1. unsupported 6-cation-layer HfO2 (100) slab cleaved from the antipolar Pbca phase, indexed on a 10.0 × 5.2 × 5.0 Å cell, with 1 NH3 taken up on each face per 26 Å² cell: HSE06 on r2SCAN+rVV10 geometries (remark: not checked against measurements; sensitive to the arrangement of H; the k-mesh can miss a band edge) bulk-referenced electron affinity (average of the two surfaces) 0.46 eV
2. polar o-phase (Pca21) ZrO2 (001) film with 6 layers of metal ions and vacuum on both sides, polar axis c, 1×2 cell, with 1 × (OH⁻ added on the positive face and H⁺ added on the negative face) per 53 Å² cell: HSE06 on r2SCAN+rVV10 geometries (remark: not checked against measurements; sensitive to the arrangement of H; the k-mesh can miss a band edge) electron affinity of the P+ face measured from the bulk EC 3.55 eV, bulk-referenced electron affinity (negative polarization face) 2.24 eV
3. polar o-phase (Pca21) Hf0.5Zr0.5O2 (001) film with 6 layers of metal ions and vacuum on both sides, polar axis c, Hf and Zr in alternate planes, with 1 × (F⁻ added on the positive face and O replaced by F on the negative face) per 26 Å² cell: one-shot HSE06 on r2SCAN+rVV10 orbitals and geometries (remark: not checked against measurements; the k-mesh can miss a band edge) electron affinity of the P+ face measured from the bulk EC 1.69 eV, bulk-referenced electron affinity (negative polarization face) 2.62 eV